Q: What does rev-vdW-DF2 give for the reaction Si3H8* → SiH3SiH2* + SiH3* on Si-terminated PtSi(011) (axes b < a < c) precovered with 5.1 F per nm² (1.58 nm² cell) (remark: the barrier may be too high, as the path starts above the reactants' lowest state; the surface itself rearranges; the layer rearranges into a higher form than its reference, and a lower one may exist)?
A: The d(Si–Si) at the saddle point for the bond being cleaved is 2.52 Å, the magnitude of the imaginary vibrational wavenumber at the saddle point, slab kept rigid is 286 cm⁻¹, the net QTAIM charge on the adsorbate in the transition state is 0.14 e and the zero-point energy correction to the forward activation energy is -0.05 eV.

Task: estimate the rev-vdW-DF2 result for the reaction Si₂Cl₆* → 2 SiCl₃* on Si-terminated NbSi₂(101̄2) precovered with 13.7 Si per nm² (1.53 nm² cell) (remark: the layer has a lower arrangement that the search missed; DFT didn't follow the whole path).
Answer: d(Si–Si) at the saddle point for the bond being cleaved 2.82 Å, magnitude of the imaginary vibrational wavenumber at the saddle point, slab kept rigid 79 cm⁻¹, net QTAIM charge on the adsorbate in the transition state -0.61 e and zero-point energy correction to the forward activation energy -0.04 eV

Q: What does rev-vdW-DF2 give for the reaction SiH3SiH2SiH2* → SiH2SiH2* + SiH3* on Sc/Si-terminated ScSi(010) (axes c < a < b)?
A: The d(Si–Si) at the saddle point for the bond being cleaved is 2.52 Å, the magnitude of the imaginary vibrational wavenumber at the saddle point, slab kept rigid is 162 cm⁻¹, the net QTAIM charge on the adsorbate in the transition state is -1.50 e and the zero-point energy correction to the forward activation energy is -0.02 eV.